DFT results

Ga2ZnMg5 [No. 140] was studied in DFT-r2SCAN, where its hyperbolic bandwidth equals 0.00 eV, its C* (CIE L*C*h) equals 2, its CIELAB L* equals 94, its a* value equals 1, its b* color value (+ yellow, − blue) equals 2 and its smallest eigenvalue of the plasma frequency tensor equals 5.68 eV.

Within r²SCAN+rVV10, La2Ba3Ge2Se4 [No. 166] is found to have a hyperbolic bandwidth of 0.00 eV, a C* (CIE L*C*h) of 9, a CIELAB L* of 54, an a* value of 9, a b* color value (+ yellow, − blue) of -2 and a smallest eigenvalue of the plasma frequency tensor of 0.53 eV.

Ir2NiSc4 [No. 166] was studied in DFT-r2SCAN, where its hyperbolic bandwidth equals 0.00 eV, its C* (CIE L*C*h) equals 11, its CIELAB L* equals 73, its a* value equals 5, its b* color value (+ yellow, − blue) equals 9 and its smallest eigenvalue of the plasma frequency tensor equals 4.09 eV.

Al2Zr3SiC5 [No. 186] was studied in r²SCAN+rVV10, where its hyperbolic bandwidth equals 0.68 eV, its C* (CIE L*C*h) equals 5, its CIELAB L* equals 62, its a* value equals 3, its b* color value (+ yellow, − blue) equals 4 and its smallest eigenvalue of the plasma frequency tensor equals 1.08 eV.

VB4 [No. 58] was studied in DFT-r2SCAN, where its hyperbolic bandwidth equals 0.00 eV, its C* (CIE L*C*h) equals 2, its CIELAB L* equals 75, its a* value equals -2, its b* color value (+ yellow, − blue) equals -1 and its smallest eigenvalue of the plasma frequency tensor equals 4.02 eV.

KW2N4 [Pmm2] was studied in DFT-r2SCAN, where its hyperbolic bandwidth equals 0.00 eV, its C* (CIE L*C*h) equals 2, its CIELAB L* equals 51, its a* value equals 2, its b* color value (+ yellow, − blue) equals 1 and its smallest eigenvalue of the plasma frequency tensor equals 0.15 eV.

Sc4Nd3CaTe8 [No. 186] was studied in DFT-r2SCAN, where its hyperbolic bandwidth equals 0.00 eV, its C* (CIE L*C*h) equals 18, its CIELAB L* equals 52, its a* value equals 17, its b* color value (+ yellow, − blue) equals -1 and its smallest eigenvalue of the plasma frequency tensor equals 1.58 eV.

Within DFT-r2SCAN, Heusler AlTiRu2 [No. 225] is found to have a hyperbolic bandwidth of 0.00 eV, a C* (CIE L*C*h) of 2, a CIELAB L* of 76, an a* value of -1, a b* color value (+ yellow, − blue) of -2 and a smallest eigenvalue of the plasma frequency tensor of 4.84 eV.

Within DFT-r2SCAN, Ti8Mg2N11 [No. 2] is found to have a hyperbolic bandwidth of 0.00 eV, a C* (CIE L*C*h) of 2, a CIELAB L* of 63, an a* value of -2, a b* color value (+ yellow, − blue) of -1 and a smallest eigenvalue of the plasma frequency tensor of 2.34 eV.

Ti2Ta3 [R-3m] was studied in r²SCAN+rVV10, where its hyperbolic bandwidth equals 0.00 eV, its C* (CIE L*C*h) equals 10, its CIELAB L* equals 71, its a* value equals 10, its b* color value (+ yellow, − blue) equals 0.0 and its smallest eigenvalue of the plasma frequency tensor equals 3.95 eV.

ZrYN2 [No. 194] was studied in r²SCAN+rVV10, where its hyperbolic bandwidth equals 0.01 eV, its C* (CIE L*C*h) equals 9, its CIELAB L* equals 64, its a* value equals -5, its b* color value (+ yellow, − blue) equals -7 and its smallest eigenvalue of the plasma frequency tensor equals 1.78 eV.

TaNb [Pm-3m] was studied in DFT-r2SCAN, where its hyperbolic bandwidth equals 0.00 eV, its C* (CIE L*C*h) equals 6, its CIELAB L* equals 72, its a* value equals 5, its b* color value (+ yellow, − blue) equals -4 and its smallest eigenvalue of the plasma frequency tensor equals 8.99 eV.

VRuO4 [No. 65] was studied in DFT-r2SCAN, where its hyperbolic bandwidth equals 0.00 eV, its C* (CIE L*C*h) equals 10, its CIELAB L* equals 55, its a* value equals -8, its b* color value (+ yellow, − blue) equals -6 and its smallest eigenvalue of the plasma frequency tensor equals 3.09 eV.

Within DFT-r2SCAN, Li63Al8N8 [P3m1] is found to have a hyperbolic bandwidth of 0.00 eV, a C* (CIE L*C*h) of 5, a CIELAB L* of 98, an a* value of -1, a b* color value (+ yellow, − blue) of 4 and a smallest eigenvalue of the plasma frequency tensor of 0.00 eV.

Nb4N5 [No. 87] was studied in DFT-r2SCAN, where its hyperbolic bandwidth equals 0.67 eV, its C* (CIE L*C*h) equals 20, its CIELAB L* equals 82, its a* value equals -1, its b* color value (+ yellow, − blue) equals 20 and its smallest eigenvalue of the plasma frequency tensor equals 2.88 eV.

Within DFT-r2SCAN, Al2Cd4Ba [No. 139] is found to have a hyperbolic bandwidth of 0.00 eV, a C* (CIE L*C*h) of 2, a CIELAB L* of 90, an a* value of -2, a b* color value (+ yellow, − blue) of 0.0 and a smallest eigenvalue of the plasma frequency tensor of 5.06 eV.